{"formula": "Ba3TaNb4O15", "sg": "P4/mbm", "xc": "r2SCAN", "formation energy per atom [eV/atom]": -3.15}
{"formula": "RhCu3Al6", "sg": "P3m1, no. 156", "xc": "r2SCAN", "formation energy per atom [eV/atom]": -0.44}